rutile SnO2 [P42/mnm]; r²SCAN; ⟨ħω_LO⟩: 72 meV; electronic dielectric constant used for the polaron calculation: 4.12; ε_static (polaron model input): 11.1
orthorhombic Nb2Ti [Fmmm, orthorhombic]; r²SCAN; formation energy from the elements: 0.02 eV atom⁻¹
tetragonal Sn4CaTe5(112) surface [P4/mmm, tetragonal]; r2SCAN+rVV10; surface formation energy: 0.56 J m⁻²
cubic BeLiSb(110) surface [F-43m, cubic]; r²SCAN; surface formation energy: 0.79 J m⁻²
tetragonal Hf2BO8P [I-4m2, tetragonal]; r²SCAN; calculated E_g: 4.57 eV
HgGe4Si3O12 [P63]; HSE; calculated E_g: 4.77 eV
SrCd3O4 [R-3m]; HSE; formation energy from the elements: -1.45 eV atom⁻¹
PdPtCd2 [P4/mmm]; r²SCAN; bulk modulus K: 143 GPa
cubic NaSbSe2 [Fd-3m, cubic]; r2SCAN+rVV10; calculated E_g: 1.24 eV; vs measured: NaSbSe2 (Fm-3m): band gap = 1.3 eV (298 K, approximate)
triclinic V2Te2O7F2 [P-1, triclinic]; Boltzmann equation in r2SCAN+U+rVV10 (remark: without scattering by spins); lattice thermal conductivity along the least conductive direction at 300 K (BTE, r2SCAN+U): 1.08 W/(m K); directionally averaged κ_L at 300 K (BTE, r2SCAN+U): 2.03 W/(m K)
tetragonal La4AsS3 [I4/mmm, tetragonal]; r²SCAN; V/N: 26.6 Å3/atom
monoclinic Ga2Se3 [C2/m, monoclinic]; r2SCANh; calculated E_g^dir: 0.36 eV; calculated density: 5.49 g cm⁻³; formation energy with respect to competing phases: 156 meV atom⁻¹; vs measured: Ga2Se3 (α, sphalerite, F-43m): smallest direct gap = 2.1 eV
MoReO6 [Fm-3m]; Meep, on r2SCAN+U; polarization extinction ratio (PER) of the wire grid at 248 nm: 17.1 dB; wire-grid transmittance T at λ = 248 nm: 44 %
Be3GeP2S2 [P-4m2]; r²SCAN; magnetic moment per atom: 0.00 μB/atom
monoclinic NaN5 [C2/c, monoclinic], gap: HSE06, wavelength: 589, thickness: 500; r2SCAN+rVV10 with independent particles and HSE06's gap; variation of the optical absorption onset with polarisation: 0.23 eV; linear absorption coefficient at a wavelength of 589 nm: 0.00 per μm; theoretical maximum solar cell efficiency for a film 500 nm thick: 0.0 %; IPA optical dielectric constant: 2.40; Abbe number: 50.1
LuCu [Cmcm]; r2SCAN+rVV10, from the optical spectrum; plasma frequency ω_p of the free electrons: 4.33 eV